Computed values

When an otherwise bare In0.5Ga0.5As(110) slab with adsorbed GaMe3 (coverage 0.69 per nm², intact) is calculated with r²SCAN+rVV10 (remark: the alloy is an ordered stand-in; at best metastable, as a reacted form is lower in r2SCAN+rVV10), the d_min(Ga_ads-As_surf) is 2.63 Å and the largest change in d(Ga–C) from the free to the adsorbed molecule is 0.096 Å.